Calculated properties

## α-Al2O3 (0001) (hydroxylated, bridging OH: 15.3 nm⁻²), C atom (in CH2Al; bonded to 2 H and Al) of the adsorbed product of the step O-AlMe2* → O-Al(CH2)* + CH4 (earlier: AlMe3 monomer binds at O-H and loses Me as CH4), coverage = 0.73/nm2
r2SCAN ΔSCF on r2SCAN+rVV10 geometries results
remark: not checked against measurements; the product may have lower forms
shift in C 1s binding energy from that of C bonded to 3 H and Al in gaseous trimethylaluminum (TMA): -4.84 eV
C 1s core-electron binding-energy shift excluding final-state relaxation, relative to C coordinated by 3 H and Al in gas-phase AlMe₃: -2.80 eV
screening contribution to the C 1s CLS relative to gas-phase trimethylaluminum (C bonded to 3 H and Al): -2.04 eV

## bare Ru(0001) slab, C atom (bonded to O and Co) of intact adsorbed Co(CO)3(NO), coverage = 0.99/nm2
r2SCAN ΔSCF on r2SCAN+rVV10 geometries results
remark: not checked against measurements; partly dissociated, with a bond stretched by over 18%
C 1s BE shift (adsorbate-free surface WF added, ref. C bound to O and Co in Co(CO)3(NO) gas): -2.96 eV
initial-state part of the C 1s shift (relative to C bonded to O and Co in gaseous Co(CO)3(NO), after adding the adsorbate-free surface's work function): -0.30 eV
final-state (screening) part of the C 1s shift (relative to C bonded to O and Co in gaseous Co(CO)3(NO), after adding the adsorbate-free surface's work function): -2.66 eV

## (101)-oriented α-cristobalite SiO2 with a single-silanol surface concentration of 4.9 × 10¹⁴ cm⁻², C atom (in C12H14O3Y; bonded to 3 H and C; one of 2 alike) of the adsorbed product of the step O-Y(MeCp)2* + O3 → O-Y(MeCp)(MeCpO3)* (earlier: Y(MeCp)3 binds at O-H and loses MeCp as MeCpH), coverage = 0.61/nm2
PBEsol ΔSCF on r2SCAN+rVV10 geometries results
remark: not checked against measurements; the product may have lower forms
core-level C 1s binding-energy shift (relative to C bonded to 3 H and C in gaseous Y(MeCp)3): -0.50 eV

## hydroxylated monoclinic HfO2(-111), with 2.3 terminal OH, 2.3 bridging OH and 2.3 H2O per nm², C atom (in C9H17N2Zr; bonded to 3 H and N; one of 4 alike) of the adsorbed product of the step O-H* + ZrCp(NMe2)3 → O-Zr(C5H5)(NMe2)2* + HNMe2, coverage 0.76 per nm²
r2SCAN ΔSCF on r2SCAN+rVV10 geometries results
remark: not checked against measurements; the product may have lower forms
C 1s binding energy shift with respect to C bound to 3 H and one N in gas-phase CpZr(NMe2)3: -0.77 eV
initial-state part of the C 1s shift (relative to C bonded to 3 H and N in gaseous ZrCp(NMe2)3): 0.17 eV
final-state contribution to the C 1s core-level binding-energy shift relative to C bonded to 3 H and N in gas-phase ZrCp(NMe2)3: -0.94 eV

## bare Cu(111) slab, C atom (bonded to N and 3 C; one of 2 alike) of intact adsorbed Mo(NtBu)2(NMe2)2, coverage = 0.67/nm2
r2SCAN ΔSCF on r2SCAN+rVV10 geometries results
remark: not checked against measurements
core-level C 1s binding-energy shift (relative to C bonded to N and 3 C in gaseous Mo(NtBu)2(NMe2)2, after adding the adsorbate-free surface's work function): 0.10 eV
initial-state part of the C 1s shift (relative to C bonded to N and 3 C in gaseous Mo(NtBu)2(NMe2)2, after adding the adsorbate-free surface's work function): 1.69 eV
final-state (screening) part of the C 1s shift (relative to C bonded to N and 3 C in gaseous Mo(NtBu)2(NMe2)2, after adding the adsorbate-free surface's work function): -1.59 eV

## SiO2-covered 4H-SiC(1-100), C atom (bonded to 1 O at 1.52 Å and 3 Si at 1.89 to 1.93 Å; 2.1 Å from the defect's centre; 0.3 Å into the 4H-SiC from the interface) at interstitial H (charge +1; 1.3 Å into the amorphous SiO2 from the interface) in a stack
HSE06 ΔSCF results
remark: atoms' shifts narrowly missed their lab check; one small model of the interface
ΔBE (C 1s, same atom, with defect minus without): 1.23 eV

## clean Si(100)-p(2×2) with buckled dimers, C atom (in C4H10N; bonded to 2 H, N and C; one of 2 alike) of reacted Ta(NtBu)(NEt2)3 (split into C12H29N3Ta (on Si) and C4H10N (on Si)), coverage = 0.42/nm2
r2SCAN ΔSCF on r2SCAN+rVV10 geometries results
remark: not checked against measurements; other products may be lower
core-level C 1s binding-energy shift (relative to C bonded to 2 H, N and C in gaseous Ta(NtBu)(NEt2)3, a mean over 6 such atoms): -0.38 eV
initial-state part of the C 1s shift (relative to C bonded to 2 H, N and C in gaseous Ta(NtBu)(NEt2)3, a mean over 6 such atoms): 0.93 eV
final-state (screening) part of the C 1s shift (relative to C bonded to 2 H, N and C in gaseous Ta(NtBu)(NEt2)3, a mean over 6 such atoms): -1.31 eV

## bare β-Si3N4(10-10), C atom (bonded to 2 C and N) of intact adsorbed aniline, coverage 0.76 per nm²
HSE06 ΔSCF on r2SCAN+rVV10 geometries results
remark: not checked against measurements; at best metastable, as a reacted form is lower; a bond of the surface opens; less sure, as electrons probably drifted into a level that the hole pulls down
C 1s binding energy minus that of C attached to N and 2 C in gas-phase C₆H₅NH₂: 1.71 eV